{"compound": "amorphous SiO2 with 4.1 Si-CH3 per nm²", "system": "one impact of a neutral 50 eV Ar atom, incident along the normal, on a line that passes 0.98 Å from H 1.2 Å above the top and 1.54 Å from H 1.4 Å above the top, slab at 0 K", "method": "r2SCAN molecular dynamics", "remark": "one trajectory, not a mean; a learned potential made the glass", "distance of closest approach between the projectile and any C atom [Å]": 1.92, "distance of closest approach between the projectile and any H atom [Å]": 1.65, "distance of closest approach between the projectile and any O atom [Å]": 1.89, "distance of closest approach between the projectile and any Si atom [Å]": 1.82}